* β-Si3N4(10-10) with 4.5 NH2/nm² and 4.5 NH/nm², band of the antisymmetric N-H stretch of NH2 bonded to Si (one mode per cell) at the reacting site after the step N-H* + Hf(NMe2)4 → N-Hf(NMe2)3* + HNMe2, simulation cell of 1.3 nm²: GGA-PBEsol (remark: such values missed their lab check in r2SCAN+rVV10; the product may have lower forms) harmonic wavenumber 3531 cm^-1
* loss of SiH3 from adsorbed Si3H8, giving SiH3SiH2* and SiH3*, on Si-terminated TaSi2(10-12) already carrying 3.9 N(CH3)2 per nm², A = 1.53 nm²: RPBE//rev-vdW-DF2 (remark: not checked against measurements; an adsorbed state may be short-lived; it may split as it lands; the surface itself rearranges; the layer rearranges into a higher form than its reference, and a lower one may exist) reaction energy relative to isolated adsorbed species, without coadsorbate interactions 0.05 eV
* zinc-blende InP (space group F-43m), Ir on In's site, charge +2, atom: P with 1 Ir at 2.27 Å and 3 In at 2.66 Å, 2.3 Å from the defect: r²SCAN ground-state q_Bader(P) -0.45 e, Bader charge difference Δq of P (defective minus pristine crystal) 0.37 e
* OH-covered a-SiO2 with 4.1 OH sites per nm², reaction O-H* + O-BH2* → (O)2BH* + H2 (later ligand exchange; following O-H* + BH3 → O-BH2* + H2; the grafted B is bonded to one O and one OH of the surface), simulation cell of area 1.45 nm²: r2SCAN+rVV10 (remark: this method missed its lab check on barriers; one patch of a glass that a learned potential made) activation energy Ea 1.03 eV, activation barrier for the reverse reaction, starting from the adsorbed products 1.99 eV
* baddeleyite-type hafnium(IV) oxide, Lu(Hf)–Ti(Hf) pair, ground-state configuration in each charge state: HSE (remark: the supercell may bias an open shell's anisotropy; not checked against measurements) hydrostatic strain-induced shift in formation energy for charge state q = +1 at ΔV/V = -1.5%, with EF at the valence band maximum -6 meV, hydrostatic strain-induced shift in formation energy for charge state q = +1 at ΔV/V = +1.5%, with EF at the valence band maximum -21 meV, change in defect formation energy at -2% biaxial strain in the (001) plane for charge state +1, with the Fermi level at the VBM 30 meV, change in defect formation energy at +2% biaxial strain in the (001) plane for charge state +1, with the Fermi level at the VBM -123 meV, change in defect formation energy at -1% strain under uniaxial stress along [100], charge state +1, Fermi level at the VBM 13 meV, change in defect formation energy at +1% strain under uniaxial stress along [100], charge state +1, Fermi level at the VBM -24 meV
* CH3OH(ads) on O-precovered Mo(110) with an O areal density of 6.2 × 10^14 cm⁻², A = 1.12 nm²: rev-vdW-DF2 adsorbate net charge from Bader charge analysis 0.05 e, adsorption-induced work function change -0.78 eV, highest adsorbate normal-mode frequency (harmonic approximation) 3402 cm^-1
* cleavage of COH* into CO* and H* on the Al/Cu-terminated (101) surface of θ-phase CuAl2: RPBE//rev-vdW-DF2 (remark: not checked against measurements) reaction energy relative to isolated adsorbed species, without coadsorbate interactions -0.83 eV
* amorphous In2O3, In atom (bonded to 5 O at 2.05 to 2.21 Å), non-defective cell, melt-quench realization 6: HSE06 on r2SCAN geometries (remark: such values missed their lab check, which had only other elements; a learned potential made the glass) ¹¹⁵In quadrupolar coupling constant C_Q -192 MHz